First-principles data

omega-Ti by PBE (remark: doubtful: the average over energy may be far from the value at the Fermi level itself, and can even change the other way) => DOS near EF (about ±0.2 eV) 0.977 states/eV per atom